CrGa2S4 [P-3m1]
functional: DFT-LDA
net spin moment: 0.3 μB per atom

MnPdNi4 [P-1]
functional: HSEsol
net spin moment: 1.3 μB per atom

K3NiO2 [P42/mnm], (100) slab, slab thickness = 12.0 Å
functional: r2SCAN+rVV10
net spin moment: 0.2 μB per atom

MnSeF [P3m1], nanosheet, number of layers: 2
functional: LDA+U
net spin moment: 1.4 μB per atom